Calculated properties

According to PBEsol, post-perovskite CaRhO3 has a conductivity spin polarization (σ_maj − σ_min)/(σ_maj + σ_min) of -71 %.